At the DFT (r2SCAN) level, BaZn2Ga (space group Amm2, orthorhombic) shows an unscreened Drude plasma frequency ħω_p of 3.79 eV, a lowest unscreened intraband plasma energy over electric-field directions of 3.09 eV, an energy of the lowest plasmon mode of 10.45 eV, a plasmonic quality factor −ε1/ε2 at 633 nm of 0.01, an αs (opaque sample) of 44 % and a daylight transmission at 10 nm thickness of 24 %.

At the DFT (r2SCAN) level, MgGeP (space group P-3m1) shows a Ge–P nearest-neighbor distance of 2.33 Å and a Mg–P nearest-neighbor distance of 2.50 Å.

At the r²SCAN+U level, MgTiW(PO4)3 (space group Cc, monoclinic) shows an opposite-spin valence band edge below the VBM of 0.85 eV and an absolute difference between majority- and minority-spin CBM energies of 0.84 eV.

According to DFT (r2SCAN), Ce2PtIn8 (space group P4/mmm, tetragonal) has a number of electrons in occupied 5s states per In atom of 1.1, a centre of gravity of the occupied In 5s states with respect to the Fermi energy of -5.54 eV, a number of electrons in occupied 5p states per In atom of 1.9 and a centre of gravity of the occupied In 5p states with respect to the Fermi energy of -3.05 eV.

According to hybrid DFT (HSE06), ordered YCuSn0.5Ge0.5 (space group P3m1, trigonal) has a theoretical Eg^SOC of 0.00 eV.

At the DFT (r2SCAN) level, Ti2Pt9Al (space group P4/mmm) shows a R at λ = 450 nm of 63 %, a R at λ = 550 nm of 64 %, a R at λ = 633 nm of 60 % and a R at λ = 650 nm of 59 %.

According to DFT (r2SCAN), CaYNi2Al4 (space group Amm2) has a reflectance dip wavelength of 580 nm and a reflectivity at the dip of 49 %.

At the DFT (r2SCAN) level, CsInHfF6 (space group P312) shows an effective mass of electrons of 1.30 m_e.

According to r²SCAN+U, Ti15NbO32 (space group P-4m2, tetragonal) has a bare plasma frequency ωpl of 1.46 eV, an RMS Fermi velocity of 3.09 ×10⁵ m/s, a λ × ρ0 of 75.2 ×10⁻¹⁶ Ω m², a ħω_p,min of 0.39 eV, a Drude plasma energy (maximum over directions) of 1.77 eV and an electrical resistivity times electron mean free path (ρ·λ) for transport along the best axis of 52.2 ×10⁻¹⁶ Ω m².

According to DFT (r2SCAN), WPd12 (space group Im-3, cubic) has a bare plasma frequency ωpl of 2.13 eV, an RMS Fermi velocity of 1.95 ×10⁵ m/s and a λ × ρ0 of 25.5 ×10⁻¹⁶ Ω m².

According to r²SCAN+rVV10, Rb4PdPtAs2 (space group C2/m, monoclinic) has a magnitude of the Pt spin magnetic moment with spin-orbit coupling of 0.20 μB and a total spin mag. moment incl. SO coupling of 0.96 μB per formula unit.

According to r²SCAN+rVV10 shifted to the HSE06 gap, C10H20MgO12 (space group P-1, triclinic) has a refractive index n at 50° from [100] (λ = 589 nm) of 1.51, a n at 589 nm along the indicatrix axis 30° from the crystallographic c axis of 1.72 and a n (λ = 589 nm, E at 33° to b) of 1.76.